First-principles data

ωB97X-D3(BJ) predicts that the gas-phase conversion of Rh(CH2CHCH2)(CO)2 to Rh(PH2)(CO)2 via protonolysis by PH3 with release of CH3CHCH2 has a r_Rh–P (new bond in product 1) of 2.27 Å, a Mayer bond order of the new Rh-P bond in the first product of 0.99, a Hirshfeld charge of Rh in the first product of 0.16 e, a length of the new hydrogen–carbon bond in the second reaction product of 1.10 Å and a H–C Mayer bond order in the second product (new bond) of 0.96.